Calculated properties

Formula	Case	Functional	Remark	Co 2p3/2 binding energy (referenced to the Fermi level, calibrated to one measured line) [eV]
bare Co(0001)	surface Co atom (bonded to H and 9 Co, and to S of the adsorbate; 0.1 Å above the adsorbate-free surface's top heavy atom) beside the adsorbed product of the step EtSH → SEt* + H* (EtSH dissociates at a bond to H), coverage 1.19 per nm²	r2SCAN ΔSCF on r2SCAN+rVV10 geometries	its lab check passed, but had no case like this; its calibration, in a metal, may not carry over; the product may have lower forms; about the mean of a spin-split line	778.31